Calculated properties

[r2SCAN, against HSE06's band edges] α-trisilicon tetranitride (P31c), Ga substitutional on Si (Ga_Si): acceptor level position above E_v = 1.14 eV, trap depth of the deepest defect level, relative to the nearest band edge = 1.14 eV, defect emission peak energy = 4.25 eV, classical barrier for nonradiative carrier capture = 6.05 eV
[a hydrogen-like model (on r2SCAN's band mass)] AgAsS (Pnma), interstitial N (remark: a hydrogen-like estimate): acceptor level position above E_v = 0.03 eV, trap depth of the deepest defect level, relative to the nearest band edge = 0.03 eV
[r2SCAN, against HSE06's band edges] calciotantite (CaTa4O11), F at an interstitial site (F_i): acceptor level position above E_v = 1.82 eV, trap depth of the deepest defect level, relative to the nearest band edge = 1.82 eV
[r2SCAN+rVV10, against HSE06's band edges] cubic Al4Sb3As (P-43m), Fe substitutional on Al (Fe_Al): acceptor level position above E_v = 0.71 eV, trap depth of the deepest defect level, relative to the nearest band edge = 0.70 eV
[r2SCAN, against HSE06's band edges] chalcopyrite CuBSe2, Cd substitutional on B (Cd_B): acceptor level position above E_v = 0.09 eV, trap depth of the deepest defect level, relative to the nearest band edge = 0.09 eV